HfNb2Sn (space group P4/mmm); r2SCAN meta-GGA; states at the Fermi level 0.65 per eV per atom